r2SCAN+D4 predicts that the In2AlF6 (0 1 0) surface (No. 12) (7.2 Å film) has a surface energy σ of 0.34 J/m².
MACE-MPA-0 (machine-learned potential) gives the (110) surface of Ir2ZnGa (P4/mmm) (12.7 Å film) a surface energy σ of 1.75 J/m².
r2SCAN+SOC gives a 2D sheet of TaW2SnS8 an electronic density of states near the Fermi level (within about 0.4 eV) of 0.268 states/eV per atom.
HISS gives Sc2V2O7 (No. 12) a net spin moment of 0.18 μB/atom.
HSE06 predicts that the point defect V_Ba^0 (7-fold site) in Ba2CdBi2 (No. 36) (30-atom cell) has a theoretical maximum gap around the Fermi energy of 0.373 eV and a theoretical occupied-unoccupied gap of 0.000 eV.
HSE06 predicts that a (100) slab of K2NaNbSe4 (about 12 Å thick (on the ordered crystal's own axes), with Te for the outermost Se) has a theoretical E_g (direct) of 2.088 eV.
r2SCAN+rVV10 gives a neutral W vacancy (site 1 of 2) in WMoS2Te2 (Pm) (24-atom cell, from the pure elements) a ΔE_f of 3.52 eV.
LDA predicts that the point defect Bi_Ag in chalcopyrite silver gallium disulfide (No. 122) (25% Bi) (remark: doubtful: the moment doesn't fit the electron count, so bands are partly filled on this k-mesh) has a total spin magnetic moment of the cell of 0.512 Bohr magnetons and a largest atomic spin magnetic moment of 0.356 Bohr magnetons.